Simulation summary

With rev-vdW-DF2, we obtain for the surface reaction SiHCl$_3$(ads) → SiCl$_3$(ads) + H(ads) on Co/Si-terminated CoSi(100) initially covered with PF$_3$ at 4.3 per nm² (1.17 nm² cell) (remark: this method missed its lab check on clean surfaces' barriers) an energy of the transition state relative to the gas-phase reactant of -0.48 eV.

Calculations on Cl migration by the interstitial mechanism in TaN [P-6m2] (at rest Cl takes a site of N and pushes that atom out, in the fastest direction, along [001], under 1 bar of Cl2, as if the solution stayed dilute and no compound formed) with PBEsol + harmonic transition-state theory on rescaled r2SCAN geometries and vibrations (remark: not checked against measurements; the small cell strains the interstitial, raising its energy; the small cell strains the saddle, raising its energy; a lower path may have been missed; reaching this path from the most stable site may cost more) yield a log10 of the permeability in atoms/(m s) (100 °C) of -151.2, a log10 of the permeability in atoms/(m s) (400 °C) of -76.0 and a log10 of the permeability in atoms/(m s) (800 °C) of -41.2.

With LAK on r2SCAN geometries, we obtain for GaAs (F-43m) with Mn on 3.12% of the Ga sites (6.9×10²⁰ cm⁻³) (periodic array of neutral dopants, at the undoped r2SCAN lattice, site symmetry -43m, no spin-orbit coupling) (remark: not checked against measurements) a share of the conduction band edge on Mn of 0.1 % and a spin splitting of the conduction band edge (minority minus majority) of 0.001 eV.

With r2SCAN+rVV10, we obtain for one Xe atom in a-Si:H with C_H = 10 at.% (simulation cell: H$_{12}$Si$_{108}$) (at one cell's lowest site, centred 2.34 Å from the nearest atom of the undisturbed glass, closest contact Xe to H 2.60 Å, at rest) (remark: a learned potential made the glass) a harmonic wavenumber of the guest with the glass held still (highest mode) of 110 cm-1, a harmonic wavenumber of the guest with the glass held still (2nd highest mode) of 70 cm-1 and a harmonic wavenumber of the guest with the glass held still (3rd highest mode) of 40 cm-1.

With r2SCAN+rVV10, we obtain for the reaction O-H* + Co(EtCp)2 → O-Co(EtCp)* + EtCpH (first ligand exchange) on α-cristobalite SiO2(101) with 4.9 single silanols per nm² (1.63 nm² cell) (remark: not checked against measurements) an adsorption energy before reaction (negative if bound) of -0.91 eV and a reaction energy (from the separated reactants to the adsorbed products, before desorption) of -0.23 eV.

Calculations on interstitial B at the metastable form of the coincidence interface of C54 TiSi2(001) with N-terminated TiN(111) (one solute atom per 1.38 nm², matched at 7:19 surface cells, rotated by 4.2°, TiN strained by -3.1% and -3.6%, with a the shortest axis and c the longest) with PBEsol (remark: the same calculation in r2SCAN missed its lab check; an idealized interface, with no sites tried inside the TiN; the clean interface may be only metastable; the fracture surfaces are metastable; may depend strongly on the coverage; the conductor would break within itself first) yield a Rice-Wang change in the work of separation per solute atom (negative if embrittling) (solute on the TiSi2 fracture surface) of -0.51 eV.

Calculations on the reaction O-H* + ZrCp(NMe2)3 → O-Zr(C5H5)(NMe2)2* + HNMe2 (first ligand exchange) on a-InGaZnO$_4$ slab with a surface OH concentration of 6.9 per nm² (1.16 nm² cell) with rev-vdW-DF2//r2SCAN+rVV10 (remark: not checked against measurements; one patch of a glass that a learned potential made) yield an adsorption energy before reaction (negative if bound) of -2.26 eV, a reaction energy (from the separated reactants to the separated products) of -1.39 eV, a reaction energy (from the separated reactants to the separated products, at the best site found) of -2.35 eV, a reaction energy (from the separated reactants to the adsorbed products, before desorption) of -1.87 eV and a desorption energy of the gaseous product of 0.49 eV.

With LAK ΔSCF on r2SCAN geometries, we obtain for an O atom (neighbours Zn at 2.05 Å (which has 4 O), In at 2.11 Å (4 O), Zn at 2.14 Å (5 O), Zn at 2.14 Å (5 O); 2.36 Å from the defect) at an O vacancy with one H 4.6 Å away (charge -1; as H on metal; the missing O was bonded to 3 In and 1 Zn; the metals nearest to the vacant site are In at 1.7 Å, In at 2.3 Å, In at 2.5 Å, In at 2.5 Å and Zn at 3.5 Å) in In-Zn-O in the amorphous phase (In:Zn at. ratio 1:1) (remark: not checked against measurements; a learned potential made the glass; it may ionize in a larger cell; metals trap two of the electrons, and in HSE06 such forms are almost never as stable as charge +1; without the cell's charged background, about 0.2 eV higher per unit of positive charge) a core-level O 1s binding-energy shift (relative to its element's mean in the defect-free film) of -1.50 eV.

Calculations on interstitial Li in amorphous Ni$_{60}$Nb$_{40}$ (relaxed from the largest voids, mean over sites) with r2SCAN (remark: this method missed its lab check; a learned potential made the glass; some hops don't start from their lowest state; single hops understate the barrier to diffusion) yield a barrier of the easiest single hop of 1.00 eV.

Calculations on an O atom (bonded to 5 Zn; 2.77 Å from the defect) at an O vacancy holding one H (charge +1; as H on metal; the missing O was bonded to 4 Zn; nearest metals Zn at 1.8 Å, Zn at 1.8 Å, Zn at 2.0 Å, Zn at 2.4 Å and Zn at 3.1 Å) in amorphous In-Zn oxide (In:Zn = 1:2) with LAK on r2SCAN geometries (remark: such values missed their lab check; a learned potential made the glass) yield a quadrupole coupling C_Q of ¹⁷O of -1.48 MHz.

Calculations on interstitial hydrogen near the interface between amorphous HfO$_2$ and monolayer WS$_2$ (0.4 Å into the monolayer WS2 from interface 1, bonded to 1 O at charge +1, bonded to 1 Hf at charge -1) with HSE06+D3(BJ) (remark: one site in one model; one charge is only metastable; its depth differs with its charge; this method missed its lab check) yield a transition level above valence band of monolayer WS2 (+1/-1) of 2.26 eV, a transition level below conduction band of monolayer WS2 (+1/-1) of -0.19 eV, a transition level above valence band of amorphous HfO2 (+1/-1) of 3.51 eV and a transition level below conduction band of amorphous HfO2 (+1/-1) of 2.04 eV.

Calculations on Al(C$_2$H$_5$)$_3$* → Al(C$_2$H$_5$)$_2$* + C$_2$H$_5$* over NiAl(110) terminated by Al and Ni, C$_2$H$_5$ precoverage 3.2 nm⁻² (0.94 nm² cell) with rev-vdW-DF2 (remark: this method missed its lab check on clean surfaces' barriers; the saddle has no imaginary mode on a rigid slab; any barrier to entering the layer is left out) yield an energy of the transition state relative to the gas-phase reactant of -0.85 eV.